We ran r2SCAN on r2SCAN+rVV10 geometries on a surface Y atom (bonded to 5 O, and to Cl of the adsorbate; 1.4 Å below the adsorbate-free surface's top heavy atom) beside reacted MoO2Cl2 (split into ClMoO2 (on O and Y) and Cl (on Y)) on fluorinated bixbyite Y<sub>2</sub>O<sub>3</sub>(111) surface (3.1 bridging F/nm²) (θ = 0.52 nm⁻²) (remark: other products may be lower) and found that its initial-state Bader charge of Y (no core hole) is 2.22 e and its Bader charge of Y with the core hole (hole charge included) is 2.52 e.